{"compound": "C5H11N3S", "space_group": "P2_1/c", "method": "r²SCAN+rVV10 shifted to the HSE06 gap", "n(589 nm) nearly ⊥ bc": 1.59, "refractive index (589 nm, 3° from c)": 1.84, "refractive index at 589 nm for light polarized along b": 1.99}
{"compound": "Ce3NbO4S3", "space_group": "Pbam", "method": "r²SCAN shifted to the HSE06 gap", "refractive index n_a at 589 nm": 2.32, "refractive index at 589 nm for light polarized along b": 2.33, "index of refraction along c at a wavelength of 589 nm": 2.42}
{"compound": "Tl3Pr2PmS6", "space_group": "C2/m", "method": "r²SCAN+rVV10 shifted to the HSE06 gap", "refractive index n_a at 589 nm": 2.76, "refractive index at 589 nm for light polarized along b": 2.76, "refractive index at 589 nm normal to the ab plane": 2.79}
{"compound": "PrTbH2I4", "space_group": "P-6m2", "method": "r²SCAN+rVV10 shifted to the HSE06 gap", "refractive index for 589 nm light polarised normal to the c axis": 2.42, "index of refraction along c at a wavelength of 589 nm": 2.39}
{"compound": "BiCu2InSe4", "space_group": "I-42m", "method": "r²SCAN+rVV10 shifted to the HSE06 gap", "refractive index for 589 nm light polarised normal to the c axis": 4.12, "index of refraction along c at a wavelength of 589 nm": 3.91}
{"compound": "ZnAlCrO4", "space_group": "Imma", "method": "r²SCAN+U shifted to the HSE06 gap", "refractive index n_a at 589 nm": 1.91, "refractive index at 589 nm for light polarized along b": 1.96, "index of refraction along c at a wavelength of 589 nm": 1.94}
{"compound": "two-layer pseudowollastonite (monocalcium silicate)", "observed": "refractive index 1.61 (pseudowollastonite, at 589 nm, in the basal plane)", "method": "r²SCAN shifted to the HSE06 gap", "refractive index at 589 nm for light polarized along b": 1.63, "refractive index for 589 nm light polarised at an angle of 5° to the a-axis": 1.63, "refractive index (589 nm, nearly ⊥ ab plane)": 1.66}
{"compound": "CaFeF5", "space_group": "P2_1/c", "method": "r²SCAN+U shifted to the HSE06 gap", "index of refraction along c at a wavelength of 589 nm": 1.48, "n(589 nm) for E ⊥ bc": 1.50, "refractive index at 589 nm for light polarized along b": 1.50}
{"compound": "AuTiF6", "space_group": "C2/m", "method": "r²SCAN+U+rVV10 shifted to the HSE06 gap", "refractive index for 589 nm light polarised at an angle of 41° to the a-axis": 1.70, "refractive index (589 nm, 19° from c)": 1.86, "refractive index at 589 nm for light polarized along b": 1.87}
{"compound": "Li4ErTm3Te8", "space_group": "R-3m", "method": "r²SCAN+rVV10 shifted to the HSE06 gap", "refractive index for 589 nm light polarised normal to the c axis": 3.19, "index of refraction along c at a wavelength of 589 nm": 2.93}
{"compound": "HgIn2Se3S", "space_group": "P1", "method": "r²SCAN+rVV10 shifted to the HSE06 gap", "refractive index for 589 nm light polarised at an angle of 39° to the a-axis": 2.95, "index of refraction at 33° to the b-axis for a wavelength of 589 nm": 2.96, "refractive index (589 nm, 16° from c)": 3.02}
{"compound": "BaCaSe2", "space_group": "P63/mmc", "method": "r²SCAN+rVV10 shifted to the HSE06 gap", "refractive index for 589 nm light polarised normal to the c axis": 2.34, "index of refraction along c at a wavelength of 589 nm": 2.43}
{"compound": "K3Bi2ScSe6", "space_group": "C2/m", "method": "r²SCAN shifted to the HSE06 gap + SOC", "refractive index at 589 nm normal to the ab plane": 3.23, "refractive index n_a at 589 nm": 4.86, "refractive index at 589 nm for light polarized along b": 4.90}
{"compound": "C9H9Br3", "space_group": "P-1", "method": "r²SCAN+rVV10 shifted to the HSE06 gap", "n(589 nm) nearly ⊥ bc": 1.62, "index of refraction at 21° to the b-axis for a wavelength of 589 nm": 2.02, "refractive index (589 nm, 51° from c)": 2.02}
{"compound": "RbLiSe", "space_group": "P4/nmm", "method": "r²SCAN+rVV10 shifted to the HSE06 gap", "refractive index for 589 nm light polarised normal to the c axis": 2.07, "index of refraction along c at a wavelength of 589 nm": 2.08}
{"compound": "Ho2UN4", "space_group": "Pbam", "method": "r²SCAN shifted to the HSE06 gap", "refractive index n_a at 589 nm": 2.93, "refractive index at 589 nm for light polarized along b": 2.97, "index of refraction along c at a wavelength of 589 nm": 2.88}
{"compound": "CoSbS3", "space_group": "Pnma", "method": "r²SCAN shifted to the HSE06 gap", "refractive index n_a at 589 nm": 4.76, "refractive index at 589 nm for light polarized along b": 5.07, "index of refraction along c at a wavelength of 589 nm": 5.36}
{"compound": "Li4SiSe4", "space_group": "Cmcm", "method": "r²SCAN shifted to the HSE06 gap", "refractive index n_a at 589 nm": 2.26, "refractive index at 589 nm for light polarized along b": 2.21, "index of refraction along c at a wavelength of 589 nm": 2.24}
{"compound": "KTl2AsCl6", "space_group": "R-3", "method": "r²SCAN+rVV10 shifted to the HSE06 gap", "refractive index for 589 nm light polarised normal to the c axis": 2.08, "index of refraction along c at a wavelength of 589 nm": 2.09}
{"compound": "LaAgPoS", "space_group": "R-3m", "method": "r²SCAN shifted to the HSE06 gap + SOC", "refractive index for 589 nm light polarised normal to the c axis": 3.74, "index of refraction along c at a wavelength of 589 nm": 4.00}
{"compound": "K2PbThS4", "space_group": "P2/m", "method": "r²SCAN+rVV10 shifted to the HSE06 gap", "refractive index at 589 nm normal to the ab plane": 2.32, "refractive index at 589 nm for light polarized along b": 2.53, "refractive index n_a at 589 nm": 2.59}
{"compound": "C12H12CdCl2N4", "space_group": "P-1", "method": "r²SCAN+rVV10 shifted to the HSE06 gap", "n(589 nm) nearly ⊥ bc": 1.62, "index of refraction at 20° to the b-axis for a wavelength of 589 nm": 1.90, "refractive index (589 nm, 22° from c)": 1.99}
{"compound": "CsPbHoBr6", "space_group": "P312", "method": "r²SCAN+rVV10 shifted to the HSE06 gap", "refractive index for 589 nm light polarised normal to the c axis": 1.90, "index of refraction along c at a wavelength of 589 nm": 1.85}
{"compound": "FrRbAs3", "space_group": "Fmmm", "method": "r²SCAN+rVV10 shifted to the HSE06 gap", "refractive index n_a at 589 nm": 1.68, "refractive index at 589 nm for light polarized along b": 1.99, "index of refraction along c at a wavelength of 589 nm": 0.85}
{"compound": "BaZnAsH", "space_group": "P3m1", "method": "r²SCAN shifted to the HSE06 gap", "refractive index for 589 nm light polarised normal to the c axis": 3.98, "index of refraction along c at a wavelength of 589 nm": 3.07}
{"compound": "LiFeF6", "space_group": "P4_2nm", "method": "r²SCAN+U shifted to the HSE06 gap", "refractive index for 589 nm light polarised normal to the c axis": 1.90, "index of refraction along c at a wavelength of 589 nm": 1.92}
{"compound": "RbFeF3", "space_group": "Cmmm", "method": "r²SCAN+U shifted to the HSE06 gap", "refractive index n_a at 589 nm": 1.55, "refractive index at 589 nm for light polarized along b": 1.54, "index of refraction along c at a wavelength of 589 nm": 1.54}
{"compound": "SBr3Cl", "space_group": "Pmn2_1", "method": "r²SCAN+rVV10 shifted to the HSE06 gap", "refractive index n_a at 589 nm": 3.05, "refractive index at 589 nm for light polarized along b": 2.00, "index of refraction along c at a wavelength of 589 nm": 2.56}
{"compound": "Mg4Zn3Sb2O12", "space_group": "C2/c", "method": "r²SCAN shifted to the HSE06 gap", "refractive index (589 nm, 34° from c)": 1.84, "refractive index at 589 nm for light polarized along b": 1.86, "refractive index for 589 nm light polarised at an angle of 52° to the a-axis": 1.87}
{"compound": "Sr2PtTeO6", "space_group": "C2/m", "method": "r²SCAN shifted to the HSE06 gap", "refractive index for 589 nm light polarised at an angle of 11° to the a-axis": 2.04, "refractive index at 589 nm for light polarized along b": 2.09, "refractive index (589 nm, 29° from c)": 2.14}
{"compound": "YbReN3", "space_group": "C2/c", "method": "r²SCAN shifted to the HSE06 gap", "n(589 nm) for E ⊥ bc": 2.14, "refractive index at 589 nm for light polarized along b": 2.05, "index of refraction along c at a wavelength of 589 nm": 2.72}
{"compound": "LaYH2Cl4", "space_group": "P-6m2", "method": "r²SCAN+rVV10 shifted to the HSE06 gap", "refractive index for 589 nm light polarised normal to the c axis": 2.01, "index of refraction along c at a wavelength of 589 nm": 1.88}